Simulation summary

When WMoS2Se2 (Pm) (-4.5% biaxial strain in the (001) plane) is calculated with GFN1-xTB (tight binding) (remark: doubtful: it relaxed to a cell whose proportions differ from the given one's by over 8%), the volume is 16.5 Å³/atom.